Computed values

Ca and Hf co-doped wurtzite AlN (8.33% and 8.33% of cation sites, respectively), (0001) epitaxial film, -3% biaxial strain, alloy modeled by one Al<sub>40</sub>Ca<sub>4</sub>Hf<sub>4</sub>N<sub>48</sub> SQS by r2SCAN meta-GGA (remark: the same calculation in r2SCAN+rVV10 missed its lab check) → basal-plane high-frequency permittivity ε<sub>∞</sub>,11, 3 ∥ c 4.56, high-frequency relative permittivity ε<sub>∞</sub> along c 4.82
w-AlN:(Ti,C) with Ti substituting 8.33% of cations and C substituting 8.33% of anions, cell and ions relaxed to zero stress, single Al<sub>44</sub>Ti<sub>4</sub>C<sub>4</sub>N<sub>44</sub> SQS cell by HSE06 hybrid DFT (remark: the same calculation in r2SCAN+rVV10 missed its lab check) → basal-plane high-frequency permittivity ε<sub>∞</sub>,11, 3 ∥ c 4.57, high-frequency relative permittivity ε<sub>∞</sub> along c 4.88
wurtzite AlN with Mg on 25% of the cation sites and Ta on 12.5% of the cation sites, (0001) film at -3% biaxial strain, one quasi-random Al30Mg12Ta6N48 cell by r2SCAN meta-GGA (remark: the same calculation in r2SCAN+rVV10 missed its lab check) → basal-plane high-frequency permittivity ε<sub>∞</sub>,11, 3 ∥ c 4.72, high-frequency relative permittivity ε<sub>∞</sub> along c 5.06
Ca and V co-doped wurtzite AlN (8.33% and 4.17% of cation sites, respectively), cell and ions relaxed to zero stress, single Al<sub>42</sub>Ca<sub>4</sub>V<sub>2</sub>N<sub>48</sub> SQS cell by HSE06 hybrid DFT (remark: the same calculation in r2SCAN+rVV10 missed its lab check) → basal-plane high-frequency permittivity ε<sub>∞</sub>,11, 3 ∥ c 4.45, high-frequency relative permittivity ε<sub>∞</sub> along c 4.64
wurtzite AlN with Zn on 4.17% of the cation sites and Ti on 4.17% of the cation sites, stress-free, one quasi-random Al44Zn2Ti2N48 cell by r2SCAN meta-GGA (remark: the same calculation in r2SCAN+rVV10 missed its lab check) → basal-plane high-frequency permittivity ε<sub>∞</sub>,11, 3 ∥ c 4.41, high-frequency relative permittivity ε<sub>∞</sub> along c 4.66
Zn and Si co-doped wurtzite AlN (8.33% and 8.33% of cation sites, respectively), cell and ions relaxed to zero stress, single Al<sub>40</sub>Zn<sub>4</sub>Si<sub>4</sub>N<sub>48</sub> SQS cell by HSE06 hybrid DFT (remark: the same calculation in r2SCAN+rVV10 missed its lab check) → basal-plane high-frequency permittivity ε<sub>∞</sub>,11, 3 ∥ c 4.24, high-frequency relative permittivity ε<sub>∞</sub> along c 4.44
Al<sub>0.75</sub>Sc<sub>0.25</sub>N (wurtzite), Y content 16.7% of cation sites, (0001) epitaxial film, -2% biaxial strain, alloy modeled by one Al<sub>28</sub>Sc<sub>12</sub>Y<sub>8</sub>N<sub>48</sub> SQS by GGA-PBEsol (remark: the same calculation in r2SCAN+rVV10 missed its lab check) → basal-plane high-frequency permittivity ε<sub>∞</sub>,11, 3 ∥ c 5.71, high-frequency relative permittivity ε<sub>∞</sub> along c 5.92
Ga<sub>0.75</sub>Sc<sub>0.25</sub>N (wurtzite), B content 16.7% of cation sites, cell and ions relaxed to zero stress, single Ga<sub>28</sub>Sc<sub>12</sub>B<sub>8</sub>N<sub>48</sub> SQS cell by r2SCAN meta-GGA (remark: the same calculation in r2SCAN+rVV10 missed its lab check) → basal-plane high-frequency permittivity ε<sub>∞</sub>,11, 3 ∥ c 5.84, high-frequency relative permittivity ε<sub>∞</sub> along c 5.98